Computed values

bare, distorted (100) surface of cubic TaN, Cl atom (in ClSn; bonded to Sn, and to Ta of the surface) of reacted SnCl4 (split into Cl2Sn (on Ta) and 2 × Cl (on Ta)), θ = 0.65 nm⁻² by RPBE ΔSCF on r2SCAN+rVV10 geometries (remark: its lab check passed, but had no case like this; the thin slab distorts; the surface is metastable, as it has a lower form; the slab is probably too thin, so it may be 0.4 eV off; other products may be lower) => Cl 2p3/2 core-level binding energy (CLBE, Fermi-level reference, aligned to one measured peak) 198.86 eV
TiN(111), with a full layer of NH in the places of the next N, Cl atom (in ClF, which has no bond to the surface; bonded to F; accepting 2 H bonds from N) of reacted ClF3 (split into ClF2 (on Ti) and F (on Ti)), coverage 1.08 per nm² by r2SCAN ΔSCF on r2SCAN+rVV10 geometries (remark: its lab check passed, but had no case like this; an idealized termination; other products may be lower; a charge-transfer final state, so the main line may lie higher) => Cl 2p3/2 core-level binding energy (CLBE, Fermi-level reference, aligned to one measured peak) 198.94 eV
α-cristobalite SiO2(101) slab carrying 4.9 NH2 per nm² of surface, Cl atom (no bond to the surface; accepting 3 H bonds from N) of reacted HCl (split into Cl (with no bond to the surface) and H (on N)), θ = 0.61 nm⁻² by r2SCAN ΔSCF on r2SCAN+rVV10 geometries (remark: its lab check passed, but had no case like this; one of several forms of this termination; the surface is metastable, as it has a lower form; other products may be lower) => Cl 2p3/2 binding energy (referenced to the vacuum level of the adsorbate-free surface, calibrated to one measured line) 201.34 eV
bare AlN(10-10), Cl atom (in Cl3Ti; bonded to Ti, and to Al of the surface; Cl-Ti 2.49 Å, Cl-surface Al 2.27 Å) of the adsorbed product of the step TiCl4 → TiCl3* + Cl*, coverage 1.08 per nm² by HSE06 ΔSCF on r2SCAN+rVV10 geometries (remark: its lab check passed, but had no case like this; the product may have lower forms) => Cl 2p3/2 binding energy (referenced to the vacuum level of the adsorbate-free surface, calibrated to one measured line) 204.91 eV
a-Al2O3/bixbyite In2O3(001), added Cl atom (bonded to 2 Al at 2.19 to 2.43 Å with an angle of 116°; 2.1 Å into the amorphous Al2O3 from the interface) at an O vacancy with added Cl (charge +1; 2.1 Å into the amorphous Al2O3 from the interface) in a stack by PBEsol ΔSCF on HSE06 geometries (remark: atoms' shifts narrowly missed their lab check; one small model of the interface; includes a wider rearrangement of the stack) => core-level Cl 2p3/2 binding energy (from the valence band maximum of bixbyite In2O3, calibrated to one measured line) 197.41 eV
clean hexagonal 4H-SiC(11-20), Cl atom (in BCl2; bonded to B) of reacted BCl3 (split into BCl2 (on C and Si) and Cl (on Si)), θ = 0.93 nm⁻² by r2SCAN ΔSCF on r2SCAN+rVV10 geometries (remark: its lab check passed, but had no case like this; other products may be lower; less sure, as electrons probably drifted into a level that the hole pulls down) => Cl 2p3/2 binding energy (referenced to the vacuum level of the adsorbate-free surface, calibrated to one measured line) 205.65 eV
bare monoclinic ZrO2(-111), Cl atom (bonded to B, and to Zr of the surface; one of 2 alike) of intact adsorbed BCl3, coverage 0.75 per nm² by PBEsol ΔSCF on r2SCAN+rVV10 geometries (remark: its lab check passed, but had no case like this) => Cl 2p3/2 binding energy (referenced to the vacuum level of the adsorbate-free surface, calibrated to one measured line) 204.02 eV
β-Si3N4(10-10) with 4.5 NH2 and 4.5 NH per nm², Cl atom (bonded to Si; one of 4 alike) of intact adsorbed SiCl4, coverage 0.76 per nm² by PBEsol ΔSCF on r2SCAN+rVV10 geometries (remark: its lab check passed, but had no case like this) => Cl 2p3/2 binding energy (referenced to the vacuum level of the adsorbate-free surface, calibrated to one measured line) 202.49 eV
(OH + H)/Ge(100)-(2×1) (one pair per dimer, all OH on one side of the row), Cl atom (no bond to the surface; accepting an H bond from O) of reacted Cl2 (split into Cl (on Ge) and Cl (with no bond to the surface)), θ = 0.78 nm⁻² by r2SCAN ΔSCF on r2SCAN+rVV10 geometries (remark: other products may be lower) => Cl 2p3/2 binding energy (referenced to the vacuum level of the adsorbate-free surface, calibrated to one measured line) 201.79 eV
clean Rh(111) surface, Cl atom (in Cl2Si; bonded to Si, and to Rh of the surface) of reacted SiHCl3 (split into Cl2Si (on Rh), H (on Rh) and Cl (on Rh)), θ = 1.01 nm⁻² by r2SCAN ΔSCF on r2SCAN+rVV10 geometries (remark: its lab check passed, but had no case like this; other products may be lower) => Cl 2p3/2 core-level binding energy (CLBE, Fermi-level reference, aligned to one measured peak) 198.80 eV
fluorinated monoclinic HfO2(001), with 7.6 bridging F per nm², Cl atom (bonded to Al, and to Hf of the surface; one of 2 alike) of intact adsorbed AlCl3, coverage 0.95 per nm² by HSE06 ΔSCF on r2SCAN+rVV10 geometries (remark: its lab check passed, but had no case like this; one of several forms of this termination; the surface is metastable, as it has a lower form) => Cl 2p3/2 binding energy (referenced to the vacuum level of the adsorbate-free surface, calibrated to one measured line) 204.84 eV
surface-hydroxylated (0001) α-Al2O3 (areal density of bridging OH = 15.3 nm⁻²), Cl atom (in Cl5Mo; bonded to Mo; accepting an H bond from O; one of 5 alike) of reacted MoCl5 (turned into Cl5HMoO (with OH from the slab, with no bond to the surface)), θ = 0.73 nm⁻² by PBEsol ΔSCF on r2SCAN+rVV10 geometries (remark: its lab check passed, but had no case like this; other products may be lower) => Cl 2p3/2 binding energy (referenced to the vacuum level of the adsorbate-free surface, calibrated to one measured line) 202.57 eV
hydroxylated wurtzite ZnO(10-10), with 3.0 terminal OH, 3.0 bridging OH and 3.0 H2O per nm², Cl atom (in Cl3Ti; bonded to Ti; one of 3 alike) of the adsorbed product of the step O-H* + TiCl4 → O-TiCl3* + HCl, coverage 0.75 per nm² by r2SCAN ΔSCF on r2SCAN+rVV10 geometries (remark: its lab check passed, but had no case like this; the product may have lower forms) => Cl 2p3/2 binding energy (referenced to the vacuum level of the adsorbate-free surface, calibrated to one measured line) 202.52 eV
bare Si(100), with buckled dimers (p(2×2)), Cl atom (bonded to Mo, and to Si of the surface; one of 4 alike) of intact adsorbed MoCl5, coverage 0.85 per nm² by HSE06 ΔSCF on r2SCAN+rVV10 geometries (remark: its lab check passed, but had no case like this; may be in another magnetic state; at best metastable, as a reacted form is lower; less sure, as electrons probably drifted into a level that the hole pulls down) => Cl 2p3/2 binding energy (referenced to the vacuum level of the adsorbate-free surface, calibrated to one measured line) 205.07 eV
bare zinc-blende ZnS(110), Cl atom (bonded to Hf; one of 2 alike) of intact adsorbed HfCl4, coverage 0.82 per nm² by PBEsol ΔSCF on r2SCAN+rVV10 geometries (remark: its lab check passed, but had no case like this) => Cl 2p3/2 binding energy (referenced to the vacuum level of the adsorbate-free surface, calibrated to one measured line) 204.19 eV
bare TiO2 anatase (101) surface, Cl atom (bonded to Ti, and to Ti of the surface; one of 3 alike) of intact adsorbed TiCl4, θ = 0.86 nm⁻² by HSE06 ΔSCF on r2SCAN+rVV10 geometries (remark: its lab check passed, but had no case like this) => Cl 2p3/2 binding energy (referenced to the vacuum level of the adsorbate-free surface, calibrated to one measured line) 203.77 eV